DFT results

- RuY2Si2 [P4/mbm, No. 127]: r²SCAN mean Bader atomic volume of yttrium 15.0 Å3, mean Bader atomic volume of ruthenium 24.2 Å3, mean Bader atomic volume of silicon 20.7 Å3
- SnCu2BaSeS3 [P1, No. 1]: r2SCAN+rVV10 calculated direct band gap with SOC 1.12 eV; vs experiment: SnCu2BaSeS3 (P31): band gap 1.8 eV
- Sn6Fe6Sc [P6/mmm, No. 191]: r²SCAN (remark: metallic, and in good metals electrons carry most of the heat) Wiedemann–Franz estimate of the electron thermal conductivity in PBEsol at 300 K 5.2 W/mK, Pugh's ratio B/G 1.64, longitudinal wave speed c_L 4.87 km/s, transverse sound velocity 2.83 km/s, average sound speed v_avg 3.14 km/s, Debye temp. 363 K, theoretical minimum κ_L 0.88 W/mK
- HfAgKF6 [P312, No. 149]: r²SCAN formation energy -3.21 eV per atom
- NbB2 [I41/amd]: r²SCAN electron occupation of the 4d subshell per niobium atom 4.1, Nb 4d-band center vs. E_F (occupied states) -4.66 eV, electron occupation of the 2p subshell per boron atom 2.4, B 2p-band center vs. E_F (occupied states) -6.13 eV
- MgNaSbTe3 [P2_1/m, No. 11]: r2SCAN+rVV10 mean Bader charge on sodium atoms 0.87 e, mean Bader charge on magnesium atoms 1.59 e, mean Bader charge on antimony atoms 0.66 e, mean Bader charge on tellurium atoms -1.04 e
- FeCe2O2S2 [C2/m, No. 12]: r²SCAN electric field gradient (EFG) V_zz at sulfur nuclei 1.40 ×10²¹ V/m², electric field gradient asymmetry η at the sulfur nucleus 0.63, size of the S NMR quadrupolar coupling C_Q 2.36 MHz, highest zero-field quadrupole resonance frequency of the S nuclei 1.25 MHz
- Rh6WNb [P-6m2, No. 187]: r²SCAN density of states at the Fermi energy including spin-orbit interaction 0.61 per eV per atom, atomisation energy per atom including spin-orbit effects 6.11 eV per atom
- UCuTl2Br8 [P2/m, No. 10]: r2SCAN+U b-axis electron effective mass 0.79 m_0, m_e* along a 14 m_0
- TiRb2Se3 [P-1, No. 2]: HSE calculated smallest direct band-gap energy E_g,dir 2.13 eV, calculated band-gap energy (incl. SOC) 2.10 eV
- Zn2NiY [Cmcm, No. 63]: r²SCAN bulk modulus B_0 92 GPa
- TlMgLa [P-62m, No. 189]: r²SCAN mean Bader charge on lanthanum atoms 1.33 e, mean Bader charge on magnesium atoms 1.22 e, mean Bader charge on thallium atoms -2.55 e
- IrLa4Ca [P2_1/m, No. 11]: r²SCAN atomisation energy per atom including spin-orbit effects 4.26 eV per atom
- Ga2ZnPdSc4 [R-3m, No. 166]: r²SCAN electric field gradient (EFG) V_zz at palladium nuclei 1.71 ×10²¹ V/m², electric field gradient asymmetry η at the palladium nucleus 0.00, size of the Pd NMR quadrupolar coupling C_Q 27.3 MHz, highest zero-field quadrupole resonance frequency of the Pd nuclei 8.18 MHz, electric field gradient (EFG) V_zz at zinc nuclei -0.62 ×10²¹ V/m², electric field gradient asymmetry η at the zinc nucleus 0.00
- Pt2PdFe3 [Imma, No. 74]: r²SCAN shortest Fe–Pt distance 2.66 Å, shortest Fe–Pd distance 2.67 Å
- AgBa2N [R3m, No. 160]: r2SCAN+rVV10 formation energy -0.44 eV per atom
- Zn6AuTi2 [Cmmm, No. 65]: r²SCAN formation energy -0.17 eV per atom
- Fr3KSe2O6 [P-3m1, No. 164]: r²SCAN mean atomic volume 24.4 Å^3/atom
- Rh2Se [Cmcm, No. 63]: r2SCAN+rVV10 G-modulus 39.6 GPa, Young's modulus 99.3 GPa, Poisson's ratio 0.25, mass density 8.74 g/cm^3, hydrostatic bulk modulus 47.1 GPa, A_U 4.4
- Y2OSe2 [Ibam, No. 72]: r²SCAN G-modulus 37.8 GPa, Young's modulus 99.1 GPa, Poisson's ratio 0.31, mass density 5.48 g/cm^3, hydrostatic bulk modulus 84.6 GPa, A_U 0.58
- Ac2CeRb2O6 [C2/m, No. 12]: r²SCAN electric field gradient (EFG) V_zz at rubidium nuclei -7.27 ×10²¹ V/m², electric field gradient asymmetry η at the rubidium nucleus 0.17, size of the Rb NMR quadrupolar coupling C_Q 23.5 MHz, highest zero-field quadrupole resonance frequency of the Rb nuclei 11.8 MHz, electric field gradient (EFG) V_zz at cerium nuclei 23.3 ×10²¹ V/m², electric field gradient asymmetry η at the cerium nucleus 0.13
- C16H21AlClN [P-1]: HSE calculated E_gap 5.13 eV
- C30H48O [P1, No. 1]: r2SCAN+rVV10 mean Bader charge on carbon atoms 0.04 e, mean Bader charge on hydrogen atoms 0.00 e, mean Bader charge on oxygen atoms -1.20 e
- Ga2In3Ag6 [P-1, No. 2]: r²SCAN mean atomic volume 19.8 Å^3/atom